cesium lithium molybdate [P3, No. 143]
functional: r2SCAN+U
theoretical density: 3.59 g/cc
E_hull (compound itself excluded from the hull): 51 meV atom⁻¹

PbInAlSe3 [P3m1]
functional: optB86b-vdW
theoretical density: 6.38 g/cc
E_hull (compound itself excluded from the hull): 111 meV atom⁻¹
D(E_F): 0.12 per eV per atom

Be2RbF5 [P321, No. 150]
functional: HSE06, on the structure from r2SCAN
HSE06 electronic dielectric constant: 1.78

CsBi2ClF6 [Cmcm]
functional: r2SCAN, of the electrons alone, at long wavelengths
n_max − n_min: 0.042
refractive index n: 1.769

MoNb2Ge2 [P4/mbm, No. 127]
functional: r2SCAN
theoretical density: 8.74 g/cc
E_hull (compound itself excluded from the hull): 88 meV atom⁻¹
E_coh: 5.57 eV atom⁻¹
D(E_F): 0.54 per eV per atom

Ga2PbO4 [Ama2, No. 40]
functional: r2SCAN, averaged at 300 K
⟨m_h*⟩: 2.61 m0

WB2Se3S [P3m1]
functional: r2SCAN+rVV10
computed band gap: 1.7 eV

PtThSi [I41md, No. 109]
functional: r2SCAN
ΔE_f: -1.3 eV atom⁻¹

SrY4As4 [I4/mmm]
functional: r2SCAN
cell volume per atom: 28 Å³ per atom

RbTl3Br4 [Pm-3m]
functional: an optimally tuned hybrid with spin-orbit coupling
computed band gap: 3.5 eV

PbSrSb2 [P4/mmm, No. 123], wavelength: 532, thickness: 10
functional: PBEsol
C*: 6
solar absorptance α_s (flat surface): 24 %
daylight transmittance at a film thickness of 10 nm: 23 %
width of the hyperbolic energy window: 0.00 eV
absolute reflectance anisotropy between polarizations at 532 nm: 3 points

Y4GaAlSi6 [P-6m2]
functional: r2SCAN
total magnetic moment per atom: 0.0 μB/atom

Hg2BF5 [Imm2, No. 44]
functional: rev-vdW-DF2
computed smallest valence-to-conduction band separation at the same k-point: 2.89 eV

SnSO4 [C2]
functional: r2SCAN+rVV10
theoretical density: 4.12 g/cc
E_coh: 4.49 eV atom⁻¹
measured: SnSO4 (orthorhombic, Pnma): density 4.15 g/cm³ (298 K)

Ga3CuO5 [P-6m2, No. 187]
functional: r2SCAN
total magnetic moment per atom: 0.0 μB/atom

Ni3CuO4 [Pm-3m, No. 221]
functional: r2SCAN
cell volume per atom: 9 Å³ per atom